Calculated properties

We ran optB88-vdW on a neutral missing strontium atom in GaZnPd2Sr in I-4m2, no. 119 (pure-element reservoirs, 25-atom supercell) (remark: doubtful: it includes the strain energy of another functional's geometry) and found that its ΔE_f is 3.36 eV. When a neutral Ga vacancy in In3GaS3Se3 in R3 (40-atom cell, from the pure elements) is calculated with rMS-RPBEl (remark: doubtful: it includes the strain energy of another functional's geometry), the ΔE_f is 3.47 eV. We ran SevenNet-l3i5 (machine-learned potential) on neutral interstitial boron in hexagonal antiperovskite Ba3NaN (pure-element reservoirs, 30-atom supercell) and found that its ΔE_f is 0.19 eV. When neutral antisite scandium on the magnesium sublattice (next to 10 Mg and 2 Sc) in ScMg7 in I4/mmm, no. 139 (in the magnesium-rich limit, using a cell of 72 atoms) is calculated with GGA-PBEsol, the ΔE_f is 0.41 eV. When a neutral missing antimony atom (site 1 of 4) in AlIn2PSb2 in P3m1, no. 156 (pure-element reservoirs, 48-atom supercell) is calculated with rev-vdW-DF2 (remark: doubtful: it includes the strain energy of another functional's geometry), the ΔE_f is 1.76 eV. We ran HSE06 hybrid DFT on a neutral missing yttrium atom (next to 5 Bi and 1 Se) in Bi4Y5Se in I4/m, no. 87 (pure-element reservoirs, 30-atom supercell) (remark: doubtful: it includes the strain energy of another functional's geometry) and found that its ΔE_f is 2.81 eV. We ran r2SCAN meta-GGA on a neutral N vacancy (site 4 of 4) in Ti5NbC2N4 in P3m1 (48-atom cell, from the pure elements) (remark: doubtful: the cells may differ in a second way, such as a distortion that only some of them made, so their differences needn't come from the stated change) and found that its ΔE_f is 2.92 eV. We ran r2SCAN+rVV10 on a neutral missing tellurium atom in Cd4S3Te in P-4m2, no. 115 (pure-element reservoirs, 32-atom supercell) (remark: doubtful: it includes the strain energy of another functional's geometry) and found that its ΔE_f is 2.76 eV. We ran SevenNet-l3i5 (machine-learned potential) on a neutral missing tantalum atom (14-fold site) in Cr3Ta4 in P6/mmm, no. 191 (in the chromium-rich limit, using a cell of 28 atoms) and found that its ΔE_f is 2.80 eV. We ran r2SCAN+rVV10 on neutral antisite nickel on the zinc sublattice (site 5 of 5) in Zn7NiY2 in P-4m2, no. 115 (pure-element reservoirs, 30-atom supercell) and found that its ΔE_f is 0.15 eV. When a neutral Si vacancy (site 3 of 7) in Si in P2221 (72-atom cell, from the pure elements) is calculated with r2SCAN+rVV10, the ΔE_f is 3.85 eV. We ran HSE06 hybrid DFT on a neutral missing rhodium atom (12-fold site) in Rh5ZrP in P4/mmm, no. 123 (pure-element reservoirs, 28-atom supercell) (remark: doubtful: it includes the strain energy of another functional's geometry) and found that its ΔE_f is 2.45 eV. When a neutral S vacancy (next to 2 Ti and 1 W) in Ti2WMoS8 in Pmm2 (24-atom cell, from the pure elements) is calculated with r2SCAN-L (remark: doubtful: it includes the strain energy of another functional's geometry), the ΔE_f is 1.90 eV. We ran GGA-PBEsol on a neutral Pb-on-Te antisite in Pb4S2SeTe in C2 (32-atom cell, from the pure elements) and found that its ΔE_f is 2.17 eV. When a neutral missing tungsten atom in CrMoW2N4 in P-6m2, no. 187 (pure-element reservoirs, 32-atom supercell) is calculated with GGA-PBEsol, the ΔE_f is -0.07 eV. When a neutral C vacancy (5-fold site) in Ti4Zr2C5 in R-3m (33-atom cell, from the pure elements) is calculated with r2SCAN meta-GGA, the ΔE_f is 2.61 eV. When a neutral missing calcium atom (12-fold site) in RuLa2Ca2 in P4/mmm, no. 123 (pure-element reservoirs, 30-atom supercell) is calculated with WC (remark: doubtful: it includes the strain energy of another functional's geometry), the ΔE_f is 1.40 eV. When neutral antisite bismuth on the silver sublattice in Cs4Ag2PBi in Amm2, no. 38 (pure-element reservoirs, 32-atom supercell) is calculated with GGA-PBEsol, the ΔE_f is 0.37 eV. We ran HSE06 hybrid DFT on neutral antisite magnesium on the iridium sublattice in ZnPtIrMg in F-43m, no. 216 (pure-element reservoirs, 32-atom supercell) (remark: doubtful: it includes the strain energy of another functional's geometry) and found that its ΔE_f is -0.25 eV. When a neutral Au interstitial in Ba2NiAuAs2 in P-6m2 (24-atom cell, from the pure elements) is calculated with r2SCAN meta-GGA (remark: doubtful: two programs disagree under PBEsol), the ΔE_f is 0.01 eV. We ran r2SCAN+D3(BJ)+SOC on a neutral Cu interstitial in BaCu2Si in Pmmn (32-atom cell, from the pure elements) (remark: doubtful: it includes the strain energy of another functional's geometry) and found that its ΔE_f is 1.49 eV. When a neutral missing indium atom in Al2GaInP4 in P2221, no. 17 (pure-element reservoirs, 32-atom supercell) is calculated with SCAN (remark: doubtful: it includes the strain energy of another functional's geometry), the ΔE_f is 4.52 eV. We ran HSE06 hybrid DFT on a neutral missing aluminum atom in AlNbC in P4/nmm, no. 129 (pure-element reservoirs, 48-atom supercell) (remark: doubtful: it includes the strain energy of another functional's geometry) and found that its ΔE_f is 0.39 eV. We ran HSE06 hybrid DFT on a neutral missing nickel atom in NiYLa2 in Pnma, no. 62 (pure-element reservoirs, 32-atom supercell) (remark: doubtful: it includes the strain energy of another functional's geometry) and found that its ΔE_f is 0.87 eV.